[HSE06] clinopyroxene ZnSiO3 in C2/c, O vacancy, site 8f at 0.12 0.09 0.64 (remark: further charges may be stable; From another starting structure this defect rearranged the whole cell, so a lower form exists, its energies are upper limits, and its levels may be wrong): trap level E_t − E_v (+2/0) = 3.21 eV, trap depth E_c − E_t (+2/0) = 2.33 eV
[HSE06] Sr2P6O17 in P21, interstitial H: trap level E_t − E_v (+1/−1) = 4.09 eV, trap depth E_c − E_t (+1/−1) = 3.39 eV